tetragonal BaTiO₃, Nb incorporated on the Ba sublattice / HSE06 (remark: the perfect host is probably unstable at 0 K) / minimum Nb–O interatomic distance in charge state +3 1.91 Å / displacement of Nb from the lattice site in charge state +3 1.01 Å / minimum Nb–O interatomic distance in charge state +2 1.96 Å / displacement of Nb from the lattice site in charge state +2 0.99 Å / minimum Nb–O interatomic distance in charge state +1 2.06 Å / displacement of Nb from the lattice site in charge state +1 0.93 Å
rhombohedral LaAlO₃ (space group R3̄c), Nb incorporated on the Al sublattice / DD-RSH-CAM / minimum Nb–O interatomic distance in charge state -1 2.10 Å / displacement of Nb from the lattice site in charge state -1 0.00 Å
Mo-site Nb next to a Se-site O in an unsupported 2H-MoSe₂ monolayer / HSE06 (remark: such sites, shapes and spins missed their lab check) / d_NN(Nb–O), q = 0 2.00 Å / net atomic charge of Nb from Bader analysis, charge state 0 1.71 e / d_NN(O–Nb), q = 0 2.00 Å / net atomic charge of O from Bader analysis, charge state 0 -1.14 e / spin magnetic moment per supercell, charge state -1 0.0 μ_B / d_NN(Nb–O), q = -1 2.05 Å